compound	space group	case	theory	result
zeta-Ta4C3	R-3m	-	r2SCAN	volume per atom 12.3 Å^3/atom
Li2Sc2B2TeO10	P21/c	Mg on Li's site	the study of a defect in HSE06 (on r2SCAN's structures)	impurity donor depth below the bottom of the conduction band with the HSE06 hybrid functional 1.54 eV; HSE06 defect acceptor level above the VBM 3.78 eV; HSE06 energy separation between the deepest defect level and the nearest band edge 1.54 eV
W-Ir compound WIr2	Pnma, no. 62	-	r2SCAN	elastic shear modulus 209 GPa; Young's modulus E 527 GPa
sodium scandium sulfide NaSc4S5	Immm, no. 71	-	r2SCAN	net spin moment 0.00 μB per atom